Computed values

Q: What does r2SCAN+rVV10 give for a surface Al atom (bonded to 6 Al, and to Cl of the adsorbate; 0.3 Å above the adsorbate-free surface's top heavy atom) beside the adsorbed product of the step MoOCl4 → MoOCl3* + Cl* on clean Al(111) surface (areal coverage of 0.91 per square nanometer) (remark: the product may have lower forms)?
A: The minimum Al–Al bond length is 2.79 Å, the maximum Al–Al bond length is 2.87 Å and the distance from surface Al to the bonded Cl atom of the adsorbate is 2.19 Å.